crystal; space group; system; method; remark; result
HfPt₄S₄Se₆; Cm; -; EV93; -; hole effective mass (harmonic mean over directions) 0.857 m_0
ZrGeO₄; I4₁/amd; -; r2SCAN+rVV10; -; hole effective mass (harmonic mean over directions) 2.514 m_0
NaCa₃Bi₂H; Immm; -; GGA-PBEsol; -; "hole effective mass (harmonic mean over directions) 0.355 m_0; arithmetic mean of the Voigt and Reuss shear moduli 26.97 GPa; Hill Young's modulus EH 65.05 GPa; Voigt-Reuss-Hill Poisson ratio ν_VRH 0.206; aggregate compressional wave velocity VP 3.769 km s⁻¹"
Lu₂NbVO₈; I-4m2; -; DFT-LDA; -; hole effective mass (harmonic mean over directions) 4.399 m_0
MgZnIn₄Si₂N₈; Amm2; -; MS2; -; hole effective mass (harmonic mean over directions) 1.029 m_0
Li12Ta3BiO16; R3m; -; GGA-PBEsol; doubtful; hole effective mass (harmonic mean over directions) 2.504 m_0
CoO₈Cl₂; R-3; two-dimensional structure, 1-layer slab; HISS; -; "hole effective mass (harmonic mean over directions) 3.289 m_0; largest local spin magnetic moment μ_spin 2.739 Bohr magnetons"
AgAlSTe; Cc; -; r²SCAN; -; "hole effective mass (harmonic mean over directions) 0.419 m_0; arithmetic mean of the Voigt and Reuss shear moduli 19.11 GPa; Hill Young's modulus EH 51.49 GPa; Voigt-Reuss-Hill Poisson ratio ν_VRH 0.347; aggregate compressional wave velocity VP 4.130 km s⁻¹; vt (polycrystal) 1.999 km s⁻¹"
CrS₂; R3m; two-dimensional structure, 4 ML; DFT-LDA; -; hole effective mass (harmonic mean over directions) 1.878 m_0
LiBeAs; P6₃mc; -; r2SCAN+D4; -; hole effective mass (harmonic mean over directions) 0.235 m_0
B₄PN₃; Imm2; -; r2SCAN-L; -; hole effective mass (harmonic mean over directions) 0.809 m_0
ordered Al₁.₅Ga₀.₅Te₅; P1; -; DFT-LDA; -; hole effective mass (harmonic mean over directions) 0.540 m_0
CsS; P-62m; -; r²SCAN; -; hole effective mass (harmonic mean over directions) 2.027 m_0
BaMgSeSO8; R3; -; DFT-LDA; -; hole effective mass (harmonic mean over directions) 2.647 m_0
AsP₅; Cm; two-dimensional structure, 2 ML; rev-vdW-DF2; -; hole effective mass (harmonic mean over directions) 0.291 m_0
InGaSTe; R3m; two-dimensional structure, 2 ML; optB88-vdW; -; hole effective mass (harmonic mean over directions) 2.260 m_0
Ga₂Al₃P₃Sb₂; Imm2; -; TASK; -; hole effective mass (harmonic mean over directions) 0.260 m_0
YTaN₂O; Ima2; -; MVS; -; hole effective mass (harmonic mean over directions) 1.479 m_0
YBi₃O₄Se₂; Amm2; -; r²SCAN; -; "hole effective mass (harmonic mean over directions) 0.547 m_0; excess enthalpy over a mechanical mixture of I4/mmm Bi₂O₂Se and I4/mmm Y₂O₂Se 1.794 meV/atom"
Tl₂HfSe₃; P2₁/m; two-dimensional structure, 2 ML; rVV10; -; hole effective mass (harmonic mean over directions) 0.492 m_0
ordered HfS₀.₅Se₁.₅; Pmn2₁; two-dimensional structure, 1-layer slab; optB88-vdW; -; hole effective mass (harmonic mean over directions) 0.188 m_0
Cs3TlCd2Ti2O8; P-4; -; GGA-PBEsol; doubtful; hole effective mass (harmonic mean over directions) 1.890 m_0
half-Heusler TiNiGe; -; -; rVV10; -; hole effective mass (harmonic mean over directions) 0.892 m_0
Mg₂CdHgSe₄; I-4; -; WC; -; hole effective mass (harmonic mean over directions) 0.303 m_0